Simulation summary

With r2SCAN meta-GGA, we obtain for interstitial F at the Si-terminated CoSi₂(111) ∥ N-terminated WC-prototype TaN(0001) coincidence interface (1 solute per 0.86 nm², 7:12 surface unit cell match, twist angle 10.9°, TaN strain -2.2% and -2.2%) (remark: not checked against measurements; an idealized interface, with no sites tried inside the TaN; a lower structure may exist; the clean interface may be only metastable) a segregation energy from its most stable form, which pushes one Co off its site into an interstice, in bulk CoSi2 (negative if bound) (most stable site) of -1.81 eV.
With HISS, we obtain for a complex of a nitrogen-for-oxygen substitution and an indium vacancy (NO–VIn) in c-In₂O₃ (In site surrounded by 6 O atoms averaging 2.19 Å away, m_tot(q = +1) = 1 μB, m_tot(q = 0) = 2 μB, q = +1 not in its ground-state configuration) (remark: one charge is never the lowest (negative U); this method missed its lab check) a (0/+1) defect level above the top of the valence band of 2.21 eV and a (0/+1) defect level below the bottom of the conduction band of 1.34 eV.
Calculations on S on N's site next to Zr on Al's site in wurtzite AlN (P63mc) (charge +1, spin 1/2, about Cs symmetry, nucleus: Al with 3 N at 1.85 to 1.86 Å and 1 S at 2.20 Å, 3.75 Å from the atom with the most spin, mean of 2 alike) with HSE06 hybrid DFT yield a quadrupole coupling constant CQ(²⁷Al) of 12.6 MHz, a η_EFG of 0.16, an atomic spin population (Voronoi partitioning) of 0.006 electrons, an atomic s spin population ρs (PAW sphere) of 0.001 electrons and a p-orbital spin population in the atom's PAW sphere of 0.002 electrons.
Calculations on Ag in place of one Al atom 2.9 Å below the Al-terminated NiAl(100) surface with r2SCAN+rVV10 on rescaled rev-vdW-DF2 geometries (remark: the same calculation in rev-vdW-DF2 missed its lab check on pure metals) yield a segregation energy relative to the equivalent site 5.7 Å below the surface (negative if this site is favored) of -0.43 eV.
With LAK on r2SCAN geometries, we obtain for Sn-doped InP (F-43m, 3.1×10²⁰ cm⁻³, 1.56% of P sites substituted) (non-SOC calculation, ordered array of charge-neutral dopants, undoped r2SCAN+rVV10 cell parameters) (remark: not checked against measurements; its carriers are neither clearly free nor bound; the valence band edge is ill-defined) a shift of the lowest majority-spin VBM-derived level upon doping of -0.158 eV, a spectral weight of the lowest component of the split valence band maximum in the majority-spin channel of 49 %, a change in energy with doping of the next-to-lowest level split from the top of the valence band, for majority spin of 0.235 eV and a VBM spectral weight in the second lowest of its split levels (majority spin) of 49 %.
Calculations on the reaction AsH2C(CH3)3(g) → AsHC(CH3)3* + H* (dissociative adsorption) at two atoms of one trimer (bare As and bare As) on clean InAs(111)B-(2×2) surface (A = 1.92 nm² per surface cell) with ωB97M-V//r2SCAN+rVV10 (remark: not checked against measurements) yield a precursor-state adsorption energy before reaction (negative = bound) of -0.54 eV and an E(product) − E(separated reactants) of -0.48 eV.
With r2SCAN on HSE06 geometries, we obtain for a complex of a nitrogen-for-oxygen substitution and a tantalum-for-hafnium substitution (NO–TaHf) in ferroelectric orthorhombic HfO₂ (charge +1, spin 1/2, on the O site with 3 Hf at a mean 2.10 Å, about C1 symmetry, nucleus: Hf with 6 O at 2.03 to 2.24 Å and 1 N at 2.25 Å, 2.25 Å from the atom with the most spin) (remark: hardly checked against measurements for such a metal; the electron may be partly the host's own; the isotropic part lacks core polarization) an isotropic component of the ¹⁷⁷Hf hyperfine tensor of -16.5 MHz and a ¹⁷⁷Hf anisotropic hyperfine parameter b (A∥ = a + 2b) of -0.64 MHz.
With r2SCAN meta-GGA, we obtain for an O atom (bonded to 3 In; to 4 In without the defect; 2.77 Å from the defect) at an O vacancy holding one H (charge +1; as H on metal; the missing O was bonded to 4 In; nearest metals In at 1.9 Å, In at 2.3 Å, In at 2.6 Å, In at 2.8 Å and In at 3.3 Å) in amorphous In-Ga-O with In:Ga = 3:1 (remark: such values missed their lab check; a learned potential made the glass) a ¹⁷O C_Q of 4.34 MHz and a quadrupolar asymmetry of 0.42.